Calculated properties

gas-phase dissociative ionization e⁻ + GaCl3(NMe3) → GaCl2(NMe3)⁺ + Cl + 2 e⁻ by PBE0-D3(BJ)//ωB97X-D3(BJ) (remark: not checked against measurements) => thermochemical onset at 0 K 10.81 eV
beta-Si3N4 [P63/m], Zn on Si's site, charge -2, no free-carrier scattering, 1e20 defects/cm³ by r2SCAN + T-matrix and Boltzmann transport (remark: this method missed its lab check on dopants that give free carriers; this method makes the pure crystal's conductivity far too high) => average mass-only phonon-defect scattering rate at 2 THz 0.25 ns⁻¹, average mass-only phonon-defect scattering rate at 3 THz 2.0 ns⁻¹, average mass-only phonon-defect scattering rate at 4 THz 5.8 ns⁻¹, average mass-only phonon-defect scattering rate at 6 THz 58 ns⁻¹, average mass-only phonon-defect scattering rate at 8 THz 65 ns⁻¹, average mass-only phonon-defect scattering rate at 12 THz 45 ns⁻¹
SiCl2 adsorption on Ru/Si-terminated CsCl-type RuSi(110) by rev-vdW-DF2 (remark: this method missed its lab check on binding energies) => G_ads (harmonic), 10 Pa, 200 °C -1.24 eV, G_ads (harmonic), 10 Pa, 300 °C -0.98 eV, G_ads (harmonic), 10 Pa, 400 °C -0.73 eV
bare W(110), dicarbonyl(methylcyclopentadienyl)(nitrosyl)molybdenum adsorbed on a full inhibitor layer of (dimethylamino)trimethylsilane (bound by SiMe3(NMe2) → SiC5H14N* + ½ H2; 2.0 per nm²), 1.48 nm² cell by optB88-vdW//r2SCAN+rVV10 (remark: not checked against measurements) => energy of molecular adsorption, with negative values meaning bound -0.77 eV
w-AlN:Y with Y at 16.7% of cation sites, (0001) film, -1% epitaxial strain, one Al40Y8N48 SQS supercell, single-domain state by r2SCAN meta-GGA (remark: not checked against measurements) => elastic constant C11 328 GPa, elastic constant C12 147 GPa, elastic constant C13 120 GPa, elastic constant C33 309 GPa, elastic constant C44 91 GPa
4H-SiC [P63mc], C on Si's site next to O on C's site, in its lowest form at each charge by HSE06 hybrid DFT (remark: not checked against measurements) => thermodynamic transition level ε(+1/0) relative to the valence band maximum at a hydrostatic volumetric strain of -1.5% 2.473 eV, thermodynamic transition level ε(+1/0) relative to the valence band maximum at a hydrostatic volumetric strain of +1.5% 2.465 eV, CTL (+1/0) referenced to the valence band edge, -2% in-plane biaxial strain on (001) 2.386 eV, CTL (+1/0) referenced to the valence band edge, +2% in-plane biaxial strain on (001) 2.355 eV, thermodynamic transition level (+1/0) relative to the valence band maximum, uniaxial stress along [100] giving -1% strain, energetically preferred orientation 2.395 eV, thermodynamic transition level (+1/0) relative to the valence band maximum, uniaxial stress along [100] giving +1% strain, energetically preferred orientation 2.425 eV
Mo(110)-(2×1)-O (θ = 1/2, 3-fold hollow sites), Cl atom (in Cl4Ta; bonded to Ta, and to 2 Mo of the surface) of reacted TaCl5 (split into Cl4Ta (on Mo and O) and Cl (on Mo)), 0.89 nm⁻² coverage by r2SCAN ΔSCF on r2SCAN+rVV10 geometries (remark: not checked against measurements; other products may be lower) => Cl 2p3/2 BE shift (adsorbate-free surface's work function added, ref. average of the inequivalent Ta-bonded Cl atoms in TaCl5 gas) -1.92 eV, initial-state part of the Cl 2p3/2 shift (relative to Cl bonded to Ta in gaseous TaCl5, the mean over its unlike such atoms, after adding the adsorbate-free surface's work function) 0.49 eV, final-state (screening) part of the Cl 2p3/2 shift (relative to Cl bonded to Ta in gaseous TaCl5, the mean over its unlike such atoms, after adding the adsorbate-free surface's work function) -2.41 eV
α-cristobalite SiO2(101) surface with 4.9 single silanol groups per nm², band of the bend of OH bonded to Si (mixed with the bend of OH bonded to Hf and Si; Si-O stretch of OH bonded to Si; the 2nd highest in wavenumber of 3 such; one mode per cell) at the reacting site after the step O-H* + Hf(OMe)4 → O-Hf(OMe)3* + MeOH, in-plane cell area of 1.6 nm² by DFT (PBEsol) (remark: not checked against measurements; the product may have lower forms) => IR intensity per cell with the field normal to the surface 7.4 km/mol
reaction CoCp(CO)* → Co(CO)* + (Cp)* on Si-terminated CoSi2(111) by RPBE//rev-vdW-DF2 => activation energy (Ea) relative to the adsorbed reactant state 0.10 eV
bare monoclinic HfO2(-111), one impact of a neutral 5 eV O atom, incident along the normal, on a line that passes 0.80 Å from O 1.2 Å below the top and 1.59 Å from Hf 1.2 Å below the top, slab at 0 K by PBEsol on r2SCAN geometries (remark: not checked against measurements; one trajectory, not a mean) => lasting energy change (of the relaxed slab holding the O and whatever left it, at rest, over the untouched slab and the free projectile) -3.09 eV
*CNH → *CN + *H on C54-TiSi2(111) (Si-terminated) by harmonic transition-state theory on rev-vdW-DF2 (remark: this method missed its lab check on barriers; the surface itself rearranges) => lg(k_fwd/s⁻¹) at 200 °C 4.1, lg(k_fwd/s⁻¹) at 300 °C 5.7, lg(k_fwd/s⁻¹) at 400 °C 6.9, log10 of the site-normalized backward rate constant in s⁻¹ at unit coverages, 300 °C 4.3
the gas-phase dissociation ZnEtI⁻ → ZnI + C2H5⁻ by ωB97M-V//ωB97X-D3(BJ) (remark: not checked against measurements) => D(0 K) 3.49 eV
GaAs(100)-(2×2), ending in As-S pairs, surface S atom (bonded to As and 2 Ga; 0.4 Å below the surface's top heavy atom; one of 4 alike) by r2SCAN+rVV10 => length of the S–As bond 2.36 Å, length of the S–Ga bond 2.44 Å
gas-phase EI fragmentation pathway Mg(NH2)2 + e⁻ → [Mg(NH2)]⁺ + NH2 + 2e⁻ by PBE0-D3(BJ)//ωB97X-D3(BJ) (remark: not checked against measurements) => thermochemical onset at 0 K 10.59 eV
amorphous In-Ga-Zn oxide (In:Ga:Zn = 4:2:3), Ga atom (with a share of the trapped electrons; neighbours O at 1.91, 1.95, 1.95 and 2.03 Å; nearest metal Ga at 2.77 Å; 1.9 Å from the defect) at an O vacancy (charge 0; the missing O was bonded to 2 In and 2 Ga; nearest metals Ga at 1.5 Å, Ga at 1.9 Å, In at 2.4 Å, In at 2.5 Å and Zn at 3.5 Å) by r2SCAN meta-GGA (remark: a learned potential made the glass; it may ionize in a larger cell) => gain ΔNs in sphere-integrated s-state occupation, referenced to the same atom in the defect-free system 0.06
alpha-molybdenum disilicide, grain-boundary-free, perfectly rough surfaces (p = 0), orientationally averaged by r2SCAN + a Boltzmann size-effect model (remark: not checked against measurements; its bulk resistivity comes from a calculation that missed its lab check) => resistivity of a 5 nm wide square wire at 295 K 139 uOhm cm, resistivity of a 10 nm wide square wire at 295 K 77.7 uOhm cm, resistivity of a 20 nm wide square wire at 295 K 46.5 uOhm cm, resistivity of a 50 nm wide square wire at 295 K 27.7 uOhm cm
Ge [Fd-3m], in biaxial tension in (111), equal strains in the plane, free along its normal by r2SCAN meta-GGA (remark: not checked against measurements) => ideal biaxial strength (first maximum of the true stress) 12.7 GPa, biaxial engineering strain at peak stress 18 %, ideal strength normalized by the biaxial modulus 0.072
the reaction CH3NC(CH3)NCHO* + O* → CH3NC(CH3)NCO* + OH* on Cu(111) by rev-vdW-DF2 => C-H separation at the saddle point for the dissociating bond 1.47 Å, H-O separation at the saddle point for the nascent bond 1.19 Å, imaginary frequency of the transition state (magnitude, rigid slab) 1367 cm^-1, net Bader charge of the adsorbate at the transition state -1.48 e, ZPE difference between transition state and initial state -0.19 eV
gaseous CH3CH2PO2OH by ωB97M-V//ωB97X-D3(BJ) (remark: not checked against measurements) => adiabatic IP (cation undergoes rearrangement) 7.34 eV
H_i defect in amorphous In-Ga-Zn oxide, cation ratio In:Ga:Zn = 1:3:2, mean over samples by HISS + transition-state theory with r2SCAN prefactors (remark: a learned potential made the glass; the activation energy is too high, to judge by measurements) => log D (base 10, D in cm²/s) at 100 °C with EF pinned at the CBM and trapping in the -1 charge state -21.3, log D (base 10, D in cm²/s) at 200 °C with EF pinned at the CBM and trapping in the -1 charge state -17.1, log D (base 10, D in cm²/s) at 300 °C with EF pinned at the CBM and trapping in the -1 charge state -14.3, log D (base 10, D in cm²/s) at 400 °C with EF pinned at the CBM and trapping in the -1 charge state -12.4
TiPt8 [I4/mmm], r2SCAN structure by HSE06 + Boltzmann transport with a constant mean free path (remark: not checked against measurements) => transverse orbital magnetoresistance Δρ/ρ at Bλ = 100 T nm (averaged over three axes) 3.1 %, transverse orbital magnetoresistance Δρ/ρ at Bλ = 1000 T nm (averaged over three axes) 59 %, orbital Δρ/ρ (B ∥ I, three-axis average, Bℓ = 100 T nm) 1.3 %, orbital Δρ/ρ (B ∥ I, three-axis average, Bℓ = 1000 T nm) 16 %
Si(100)-(2×1) slab fully H-capped at the dimers, one H per dimer atom, etch step (*Ge)2(*GeH)SiH + H(g) → (*Ge)2SiH2 + *GeH• (H• breaking the Si-Ge dimer bond, from the Si side; Ge in place of three of the site's Si neighbours), surface area of 1.18 nm² per cell by r2SCAN+rVV10 => change in zero-point energy from the separated reactants to the product 0.18 eV
Zn-doped anatase TiO2 with 1 Zn substituting for Ti and 1 oxygen vacancy per 8 formula units, lowest-energy ordering found, mechanically free, monoclinic Cm, ideal anatase axes chosen so that a ≤ b by DFT-LDA (remark: not checked against measurements; an anion lies between two sites, so this means little; the cell is polar, so this may be a frozen ferroelectric's response; includes local shifts around the defects) => polarization P from ionic displacements and formal charges 7.1 μC cm⁻²
Σ17 symmetric tilt CSL boundary with GB plane (410) and rotation axis [001] in fcc Ag by LAK + Landauer transport (remark: the same calculation in r2SCAN missed its lab check) => Sharvin-corrected specific resistance 0.120 fΩ m², 1 − T̄ (T̄ = mean electron transmission probability) 9.44 %, G/A (Landauer) 0.7887 ×10¹⁵ S/m²
cyclo[CH2CH2CH2CH2CH]* -> cyclo[CH2CH2CH2CHCH]* + H* on Al-terminated RuAl(100) by optB88-vdW//rev-vdW-DF2 (remark: not checked against measurements) => surface reaction energy ΔE, each adsorbate in its own cell 0.22 eV
amorphous Ga-Zn oxide (Ga:Zn = 5:1), Zn atom (bonded to 3 O; to 4 O without the defect; 3.18 Å from the defect) at interstitial H (charge -1; as a hydroxyl; nearest metals Ga at 2.5 Å, Ga at 2.6 Å, Ga at 2.6 Å, Ga at 2.7 Å and Ga at 2.8 Å) by HSE06 on r2SCAN geometries (remark: such values missed their lab check; a learned potential made the glass; metals trap two of the electrons, and in HSE06 such forms are almost never as stable as charge +1) => QCC C_Q for Zn-67 46.1 MHz
surface reaction CH3CHC(a) → CH2CHC(a) + H(a) over Al3Ta(110) by non-spin-polarized r2SCAN+rVV10//rev-vdW-DF2 (remark: the same calculation in rev-vdW-DF2 missed its lab check; these minima needn't be the lowest) => forward reaction barrier relative to the local minimum directly before the TS 1.446 eV, reverse reaction barrier, Eb,rev, from the minimum reached by downhill relaxation from the TS to the product side 0.285 eV
Si–N bond-breaking reaction between NH3 and Si(NHSiH3)2F-NHSiH3 (silicon nitride in the cluster approximation) under aqueous conditions, with 3 extra explicit water molecules and 1 M etchant, via an associative route by PBE0-D3(BJ)/SMD//B3LYP-D4 (remark: this method missed its lab check) => G(INT3, adduct) − G(separated reactants) at 25 °C 57.1 kJ mol⁻¹, G(TS4) − G(separated reactants) for Si-N cleavage at 25 °C 73.3 kJ mol⁻¹, relative free energy of the product complex (PC) at 25 °C, with the sum of the isolated reactants set to zero 5.6 kJ mol⁻¹
P42/nmc-phase ZrO2 whose cation sites are 6.25% Sc and whose O sites are 1.56% vacant, the vacancies compensating the dopant, lattice-matched to the polar phase's (111) plane under +2% biaxial strain, own minimum-energy orientation, cation disorder from a single Zr30Sc2O63 SQS by r2SCAN+rVV10 (remark: the tetragonal cell is distorted, and is tetragonal only on average) => mean Born charge of scandium 3.90 e, mean Born charge of zirconium 5.35 e, mean Born charge of oxygen -2.67 e
InGaZnO4 (amorphous, quench rate = 3 K/ps), O atom (bonded to 3 In; 3.21 Å from the defect) at interstitial H (charge -1; as H on metal; nearest metals Zn at 1.7 Å, Zn at 1.9 Å, In at 2.2 Å, Ga at 2.7 Å and Ga at 3.1 Å) by r2SCAN meta-GGA (remark: not checked against measurements; a learned potential made the glass; usually not the lowest form at this charge; includes a lasting rearrangement of the glass; without the cell's charged background, about 0.2 eV higher per unit of positive charge; with the core hole its sign may differ) => initial-state O 1s binding energy relative to the average for oxygen in the defect-free film -0.41 eV, initial-state O 1s core-level shift (CLS) from the same atom's binding energy in the pristine structure 0.02 eV
clean Si0.5Ge0.5(001)-2×1, band of the rock of GeH3 bonded to Si (mixed with the motion of the slab's own bonds; 2 modes per cell) at the reacting site after the step GeH4(g) → GeH3* + H* (at the two atoms of one dimer (bare Si and bare Si)), 2.5 nm² cell by r2SCAN+rVV10 (remark: the product may have lower forms) => harmonic vibrational frequency of the band's lowest mode 466 cm^-1, ν̃_harm of the band's highest-wavenumber component 477 cm^-1
wz-AlN:Ga,Lu with 4.17% Ga and 4.17% Lu as percentages of all cation sites, cell and ions relaxed to zero stress, single Al44Ga2Lu2N48 SQS cell by r2SCAN meta-GGA (remark: the same calculation in r2SCAN+rVV10 missed its lab check) => ε∞,⊥ 4.34, extraordinary component of the high-frequency dielectric tensor, E ∥ c 4.51